Calculated properties

| Crystal | Space group | Case | Method | Remark | Isotropic ⁹¹Zr hyperfine coupling a [MHz] |
|---|---|---|---|---|---|
| monoclinic zirconia | - | C–Si defect pair (CO–SiZr), charge -1, spin 1/2, on the O site with 4 Zr at a mean 2.21 Å, about C1 symmetry, nucleus: Zr with 6 O at 2.07 to 2.31 Å and 1 C at 2.57 Å, 2.57 Å from the atom with the most spin | DFT-HSE06 | this charge is never the stable one; the isotropic part is numerically unsure by about 3 MHz; the isotropic part lacks core polarization | -12.3 |
| HZO | Pc | Al–La defect pair (AlZr–LaHf), polar orthorhombic phase, Hf and Zr in alternate (001) planes, charge -1, spin 1/2, about C1 symmetry, nucleus: Zr with 7 O at 2.02 to 2.36 Å, 3.66 Å from the atom with the most spin | DFT-HSE06 | this charge is never the stable one; the isotropic part is numerically unsure by about 3 MHz; the isotropic part lacks core polarization | 1.96 |